Computed values

crystal & symmetry & method & result \\
\hline
C$_{4}$S$_{6}$ & #14 & r²SCAN+rVV10 & C 2p orbital occupancy per atom 3.1; S 3p orbital occupancy per atom 3.9; VBM-referenced center of mass of the occupied S 3p partial DOS -3.82 eV \\
Cs$_{2}$BaHgBr$_{6}$ & #14 & r²SCAN+rVV10 & Br 4p orbital occupancy per atom 5.7; VBM-referenced center of mass of the occupied Br 4p partial DOS -0.96 eV \\
C$_{20}$H$_{14}$Te$_{2}$ & #15 & r²SCAN+rVV10 & C 2p orbital occupancy per atom 3.1; VBM-referenced center of mass of the occupied C 2p partial DOS -5.37 eV; H 1s orbital occupancy per atom 0.7; VBM-referenced center of mass of the occupied H 1s partial DOS -6.01 eV; Te 5s orbital occupancy per atom 1.8; VBM-referenced center of mass of the occupied Te 5s partial DOS -10.00 eV \\
RbKZnPb & #38 & r2SCAN & Rb 4p orbital occupancy per atom 6.0; VBM-referenced center of mass of the occupied Rb 4p partial DOS -12.66 eV; K 3p orbital occupancy per atom 6.0; VBM-referenced center of mass of the occupied K 3p partial DOS -15.58 eV; Zn 3d orbital occupancy per atom 10; VBM-referenced center of mass of the occupied Zn 3d partial DOS -7.17 eV \\
Gd4Al4O11 & Pm & r2SCAN & O 2p orbital occupancy per atom 5.0; VBM-referenced center of mass of the occupied O 2p partial DOS -5.69 eV \\
KCu$_{2}$InF$_{8}$ & #97 & r²SCAN+U & In 5p orbital occupancy per atom 0.5; VBM-referenced center of mass of the occupied In 5p partial DOS -3.33 eV; F 2p orbital occupancy per atom 5.7; VBM-referenced center of mass of the occupied F 2p partial DOS -2.06 eV \\
Cs$_{2}$BO$_{2}$(OH) & #62 & r2SCAN & O 2p orbital occupancy per atom 5.1; VBM-referenced center of mass of the occupied O 2p partial DOS -2.48 eV \\
C$_{8}$H$_{9}$BCuF$_{6}$N$_{4}$ & #125 & r²SCAN+rVV10 & N 2p orbital occupancy per atom 3.2; VBM-referenced center of mass of the occupied N 2p partial DOS -5.52 eV; H 1s orbital occupancy per atom 0.6; VBM-referenced center of mass of the occupied H 1s partial DOS -6.71 eV; F 2p orbital occupancy per atom 5.6; VBM-referenced center of mass of the occupied F 2p partial DOS -4.28 eV \\
Mo$_{2}$MnGaN & #123 & r2SCAN & Ga 4p orbital occupancy per atom 2.3; gallium 4p band centre (filled states only, Fermi level at zero) -3.46 eV; N 2p orbital occupancy per atom 4.1; nitrogen 2p band centre (filled states only, Fermi level at zero) -6.76 eV \\
Na$_{2}$PbInBr$_{5}$ & #36 & r²SCAN+rVV10 & Pb 6s orbital occupancy per atom 2.0; VBM-referenced center of mass of the occupied Pb 6s partial DOS -6.78 eV; Pb 6p orbital occupancy per atom 1.4; In 5s orbital occupancy per atom 1.9; VBM-referenced center of mass of the occupied In 5s partial DOS -2.23 eV; In 5p orbital occupancy per atom 0.9 \\
Ir2Ga2Si & P-3m1 & r2SCAN & Si 3p orbital occupancy per atom 2.6; silicon 3p band centre (filled states only, Fermi level at zero) -4.99 eV \\
ZrSb$_{4}$O$_{12}$ & #139 & r2SCAN & O 2p orbital occupancy per atom 5.0; VBM-referenced center of mass of the occupied O 2p partial DOS -2.45 eV \\